## Ti₃Ir₂NiSi₃ (space group P6̄2m)
r2SCAN results
calculated band gap: 0.00 eV

## Na2InRhO4 (space group P2/m), Cd substituting for In, 1 in 4
DD-r²SCANH results
calculated widest gap near the Fermi level: 2.462 eV
net spin moment of the cell: 1 μB
largest spin moment on one atom: 0.153 μB

## Ru₂ZnO₆ (space group P4₂/mnm)
PBEsol results
bulk modulus: 221 GPa

## Y₂Pd₆In (space group P3̄m1)
HSE06 results
calculated band gap: 0.00 eV

## Sr₂SbBr, (001)-oriented slab, ~10 Å thick ({100} of the parent cubic lattice), outermost Sb replaced by P
WC results
electron affinity: 2.38 eV

## rock salt AmAs
HSE06 results
calculated band gap: 0.00 eV

## ordered Hf₀.₅Ti₁.₅Al (space group P3̄m1), Zr replacing Ti (Zr_Ti) (14-fold site), 16.7% Zr-doped
LDA results
density of states within about 0.4 eV of the Fermi level: 0.951 states/eV per atom

## ordered Sn₀.₅Ge₁.₅C (space group P3m1), neutral Ge vacancy (V_Ge) (site 1 of 3), simulation box of 24 atoms
r2SCAN results
density of states within about 0.4 eV of the Fermi level: 0.205 states/eV per atom

## Ge₆Si₅C (space group Pm), neutral Si-on-Ge antisite defect (Si_Ge) (site 5 of 6), simulation box of 72 atoms
LDA results
density of states within about 0.4 eV of the Fermi level: 0.071 states/eV per atom

## NaReO4 (space group I41/a), (001) surface, 8.7 Å film
r2SCAN results
calculated band gap: 3.87 eV

## (101̄0) Hf₃Rh₂NiGa₃ surface (space group P6̄2m), 6.1 Å thick film
r²SCAN+rVV10 results
work function: 4.11 eV

## (100) InGa₂Sn surface (space group P4/nmm), 9.8 Å thick film
HSE06 results
work function: 3.87 eV